When the band of the Si-O stretch of OH bonded to Hf and Si (one mode per cell) at the reacting site after the step O-HfCl3* + MeNH2 → O-HfCl2(NHMe)* + HCl (earlier: HfCl4 binds at O-H and loses Cl as HCl) on α-cristobalite SiO2(101) with 4.9 single silanols per nm² (1.6 nm² cell) is calculated with GGA-PBEsol (remark: another conformer than in r2SCAN+rVV10; the product may have lower forms), the ⟨d⟩ of the stretching bonds is 1.680 angstrom.